Measurements on AlN (wurtzite, P63mc) find a defect level above the valence band of 740 meV, or 0.74 eV (film, for Zn, acceptor, photoluminescence). r²SCAN gives a Zn-for-Al substitution in wurtzite aluminum nitride (lowest-energy structure taken separately for each charge) (remark: not checked against measurements) a (1-/0) charge transition level above the VBM of 0.57 eV, a pressure coefficient of the (0/-1) transition level relative to the valence band maximum of 3 meV/GPa and a pressure dependence of the (0/-1) level depth below EC, d(EC − ET)/dP of 39 meV/GPa.

G₀W₀@r2SCAN + r2SCAN relaxation energies predicts that a Fe interstitial defect in boron nitride in F4̄3m, #216 (remark: a lower state may be missing; less sure for a partly filled d or f shell; the host's gap may be too narrow; not converged with the cell's size; not checked against measurements) has a (1+/2+) charge transition level above the VBM of 2.81 eV.

HSE predicts that an Ag-for-Y substitution in C-type yttrium oxide (substitutional site 8a, coordination number 6 with O ligands, mean bond length at the site 2.28 Å) (remark: less sure for a partly filled d or f shell; the host's gap may be too narrow) has a (1+/2+) charge transition level above the VBM of 0.58 eV, a (1+/2+) charge transition level below the CBM of 5.07 eV, a (0/1+) charge transition level above the VBM of 1.02 eV, a (0/1+) charge transition level below the CBM of 4.64 eV, a (1-/0) charge transition level above the VBM of 1.72 eV and a (1-/0) charge transition level below the CBM of 3.94 eV.

DD-PBE0 on r2SCAN geometries predicts that an Ru atom inserted into amorphous Nb₂O₅ (averaged over cells with only the lowest-energy site of each counted) (remark: not checked against measurements; a learned potential made the glass; charge or spin leaves the guest in some cells; an electronic state is unsure) has a (1+/2+) charge transition level above the VBM of 3.47 eV and a (0/1+) charge transition level above the VBM of 3.57 eV.

r²SCAN gives an oxygen divacancy in o-hafnium oxide in Pca2₁, #29 (lowest-energy structure taken separately for each charge) (remark: its two charges lie on unlike sites or axes; not checked against measurements) a (0/1+) charge transition level above the VBM of 3.16 eV, a pressure coefficient of the (+1/0) transition level relative to the valence band maximum of -10 meV/GPa and a pressure dependence of the (+1/0) level depth below EC, d(EC − ET)/dP of 21 meV/GPa.

DD-RSH-CAM predicts that a Mg interstitial defect in cristobalite-like germanium diselenide in I4̄2d, #122 (remark: a lower state may be missing; this method missed its lab check) has a (0/2+) charge transition level above the VBM of 1.73 eV and a (0/2+) charge transition level below the CBM of 1.14 eV.

HSE06 + a hydrogenic model with r2SCAN's band mass predicts that a Si interstitial defect in cubic strontium titanate (remark: a lower state may be missing; the host's gap is unsure; this method missed its lab check) has a (0/1+) charge transition level above the VBM of 3.33 eV and a (0/1+) charge transition level below the CBM of 0.00 eV.

r2SCAN+rVV10+SOC predicts that Al substitutional at the W site of freestanding single-layer 2H-WS₂ (remark: such values missed their lab check) has a (0/1+) charge transition level above the VBM of -0.18 eV, a (0/1+) charge transition level below the CBM of 1.90 eV, a position of the +1/0 defect transition level relative to E_vac of -5.91 eV, a (1-/0) charge transition level above the VBM of 0.86 eV, a (1-/0) charge transition level below the CBM of 0.85 eV and a position of the 0/-1 defect transition level relative to E_vac of -4.86 eV.

DD-RSH-CAM + a hydrogenic model with r2SCAN's band mass gives a P-for-O substitution in α-tin monoxide (remark: an unsure finite-size correction; the host's gap may be too wide; this method missed its lab check) a (1-/0) charge transition level above the VBM of 0.11 eV and a (1-/0) charge transition level below the CBM of 0.39 eV.

r2SCAN with HSE06 band edges gives a C interstitial defect in ordered In₀.₁₂₅Al₀.₈₇₅N in Cm, #8 (alloy with ordered site occupancies) (remark: a lower state may be missing; an unsure finite-size correction; the host's gap may be too narrow) a (2+/4+) charge transition level above the VBM of 0.61 eV and a (2+/4+) charge transition level below the CBM of 3.92 eV.

dielectric-dependent range-separated hybrid r2SCAN predicts that interstitial Se inside the layer in free-standing monolayer WSe2 (2H) under 4% biaxial tension (remark: the same atoms are lower as another defect; such values missed their lab check) has a (0/1+) charge transition level above the VBM of 0.71 eV, a (0/1+) charge transition level below the CBM of 1.25 eV, a position of the +1/0 defect transition level relative to E_vac of -5.14 eV, a (1-/0) charge transition level above the VBM of 1.83 eV, a (1-/0) charge transition level below the CBM of 0.12 eV and a position of the 0/-1 defect transition level relative to E_vac of -4.02 eV.

dielectric-dependent range-separated hybrid r2SCAN gives P_Se point defect in a free-standing Cairo-pentagonal PdSe₂ monolayer (remark: such values missed their lab check) a (0/1+) charge transition level above the VBM of 0.49 eV, a (0/1+) charge transition level below the CBM of 2.31 eV, a position of the +1/0 defect transition level relative to E_vac of -5.81 eV, a (1-/0) charge transition level above the VBM of 1.91 eV, a (1-/0) charge transition level below the CBM of 0.89 eV and a position of the 0/-1 defect transition level relative to E_vac of -4.39 eV.

r²SCAN predicts that a defect pair of an O vacancy and a N-for-O substitution in ordered Hf₀.₅Zr₀.₅O₂ in Pc, #7 (ordered alloy, lowest-energy configuration for each charge state) (remark: its two charges lie on unlike sites or axes; not checked against measurements) has a (0/1+) charge transition level above the VBM of 3.21 eV, a pressure coefficient of the (+1/0) transition level relative to the valence band maximum of -8 meV/GPa and a pressure dependence of the (+1/0) level depth below EC, d(EC − ET)/dP of 21 meV/GPa.

rev-vdW-DF2 gives C-doped puckered SnS monolayer, C on the S sublattice, free-standing (remark: an unsure charge correction; its spin or shape changed in this method; such values missed their lab check) a (1+/2+) charge transition level above the VBM of 0.05 eV, a (1+/2+) charge transition level below the CBM of 1.45 eV and a position of the +2/+1 defect transition level relative to E_vac of -4.74 eV.

rev-vdW-DF2 predicts that substitutional defect P_S in an unsupported 1T-HfS₂ sheet one monolayer thick (remark: such values missed their lab check) has a (1+/2+) charge transition level above the VBM of -0.40 eV, a (1+/2+) charge transition level below the CBM of 1.63 eV, a position of the +2/+1 defect transition level relative to E_vac of -6.92 eV, a (1-/1+) charge transition level above the VBM of 0.21 eV, a (1-/1+) charge transition level below the CBM of 1.01 eV and a position of the +1/-1 defect transition level relative to E_vac of -6.31 eV.

HSE predicts that a defect pair of a C-for-N substitution and a B-for-Si substitution in β-silicon nitride (lowest-energy structure taken separately for each charge) (remark: not checked against measurements) has a (1-/0) charge transition level above the VBM of 1.70 eV, a pressure coefficient of the (0/-1) transition level relative to the valence band maximum of 17 meV/GPa and a pressure dependence of the (0/-1) level depth below EC, d(EC − ET)/dP of -4 meV/GPa.

HSE predicts that interstitial Ge in diamond cubic Si in Fd-3m (net spin 1 μB at charge +1 and 0 μB at charge 0, in a metastable form at charge +1) (remark: one charge is never the lowest (negative U)) has a (0/1+) charge transition level above the VBM of 0.29 eV and a (0/1+) charge transition level below the CBM of 0.84 eV.

rev-vdW-DF2 predicts that Al_ad on free-standing ML 2H-MoS₂ (remark: depends on the cell's size; a carrier spreads over the cell; such values missed their lab check) has a (0/1+) charge transition level above the VBM of 1.32 eV, a (0/1+) charge transition level below the CBM of 0.41 eV and a position of the +1/0 defect transition level relative to E_vac of -4.84 eV.

HSE predicts that a-Ga-Zn-O (Ga:Zn = 1:5) containing an O_i defect (at a site where it relaxes in charge state 0 to a peroxide ion, with O–Zn bonds of 2.03 and 2.04 Å on one O and 1.90 and 2.16 Å on the other) (remark: a learned potential made the glass; not checked against measurements, and a related check on crystals missed; one site in one model) has a (2-/0) charge transition level above the VBM of 1.16 eV.

In experiments on ZnTe (F-43m), the defect level above the valence band is 79 meV (for As, acceptor). HSE predicts that As on Zn's site in ZnTe in F-43m (remark: spin-orbit coupling matters here, and is left out; a charge may not be stable) has a (0/1+) charge transition level above the VBM of 1.26 eV, a (0/1+) charge transition level below the CBM of 1.07 eV, a (1-/0) charge transition level above the VBM of 1.48 eV, a (1-/0) charge transition level below the CBM of 0.84 eV, a (3-/1-) charge transition level above the VBM of 2.19 eV and a (3-/1-) charge transition level below the CBM of 0.14 eV.

DD-RSH-CAM gives a Mo-for-Al substitution in CuAu-I Ga₀.₅Al₀.₅As (alloy with ordered site occupancies) (remark: less sure for a partly filled d or f shell) a (0/1+) charge transition level above the VBM of 1.02 eV, a (0/1+) charge transition level below the CBM of 1.01 eV, a (1-/0) charge transition level above the VBM of 1.65 eV and a (1-/0) charge transition level below the CBM of 0.38 eV.

DD-r2SCAN predicts that Au on Si's site in 4H-SiC in P63mc (in its lowest form at each charge) (remark: not checked against measurements) has a (1-/0) charge transition level above the VBM of 1.73 eV, a pressure coefficient of the (0/-1) transition level relative to the valence band maximum of 4 meV/GPa and a pressure dependence of the (0/-1) level depth below EC, d(EC − ET)/dP of -1 meV/GPa.

rev-vdW-DF2 predicts that Al_ad on free-standing ML 2H-MoSe₂ (remark: such values missed their lab check) has a (1-/0) charge transition level above the VBM of 1.77 eV, a (1-/0) charge transition level below the CBM of -0.27 eV and a position of the 0/-1 defect transition level relative to E_vac of -3.77 eV.

DD-RSH-CAM predicts that Hf on Ca's site in CaF2 in Fm-3m (remark: spin-orbit coupling matters here, and is left out; less sure for a partly filled d or f shell; the host's gap may be too wide) has a (1+/2+) charge transition level above the VBM of 9.80 eV, a (1+/2+) charge transition level below the CBM of 3.55 eV, a (2-/1-) charge transition level above the VBM of 12.12 eV, a (2-/1-) charge transition level below the CBM of 1.22 eV, a (3-/2-) charge transition level above the VBM of 12.64 eV and a (3-/2-) charge transition level below the CBM of 0.71 eV.